At the PBEsol ΔSCF on r2SCAN+rVV10 geometries level, a Xe atom (no bond to the surface) of reacted XeF2 (split into Xe (with no bond to the surface) and 2 × F (on Si)) on Si(100)-(2×1) with two H atoms per dimer, one at each end (at a coverage of 0.85/nm²) (remark: not checked against measurements; other products may be lower) shows a ΔE_B(Xe 3d5/2) relative to Xe bound to 2 F in XeF2(g) of -4.37 eV.

According to HSE06 ΔSCF on r2SCAN+rVV10 geometries, a Xe atom (in FXe; bonded to F, and to O of the surface) of reacted XeF2 (split into FXe (on O) and F (on Si)) on am-SiO2 with a surface OH concentration of 4.1 per nm² (at a coverage of 0.69/nm²) (remark: not checked against measurements; one small patch, and a learned potential made the glass; the surface is metastable, as it has a lower form; other products may be lower; less sure, as electrons probably drifted into a level that the hole pulls down) has a ΔE_B(Xe 3d5/2) relative to Xe bound to 2 F in XeF2(g) of -1.32 eV.

At the RPBE ΔSCF on r2SCAN+rVV10 geometries level, a Xe atom (no bond to the surface) of reacted XeF2 (split into Xe (with no bond to the surface) and 2 × F (on Cu)) on adsorbate-free Cu (111) facet (at a coverage of 1.14/nm²) (remark: not checked against measurements; other products may be lower) shows a xenon 3d5/2 core-electron binding energy shift (ΔCEBE) from Xe bonded to 2 F in gaseous XeF2, after addition of the work function of the surface without adsorbate of -4.75 eV.

According to RPBE ΔSCF on r2SCAN+rVV10 geometries, a Xe atom (bonded to Ta of the surface) of reacted XeF2 (split into Xe (on Ta) and 2 × F (on Ta)) on structurally distorted (100)-oriented cubic TaN with a bare surface (at a coverage of 0.65/nm²) (remark: not checked against measurements; the thin slab distorts; the surface is metastable, as it has a lower form; the slab is probably too thin, so it may be 0.4 eV off; other products may be lower) has a xenon 3d5/2 core-electron binding energy shift (ΔCEBE) from Xe bonded to 2 F in gaseous XeF2, after addition of the work function of the surface without adsorbate of -4.92 eV.